{"formula": "uncovered (110) face of tungsten", "case": "surface W atom (bonded to 10 W, and to F of the adsorbate; level with the adsorbate-free surface's top heavy atom; one of 2 alike) beside reacted hexafluorobutadiene (split into 3 × F (on W) and C4F3 (on W)), 0.88 nm⁻² coverage", "xc": "r2SCAN ΔSCF on r2SCAN+rVV10 geometries", "remark": "its lab check passed, but had no case like this; other products may be lower", "core-level W 4f7/2 binding energy (from the Fermi level, calibrated to one measured line) [eV]": 31.34, "core-level W 4f7/2 binding-energy shift (relative to the substrate's own line) [eV]": -0.05, "initial-state part of the W 4f7/2 shift (relative to the substrate's own line) [eV]": 0.12, "final-state (screening) part of the W 4f7/2 shift (relative to the substrate's own line) [eV]": -0.17}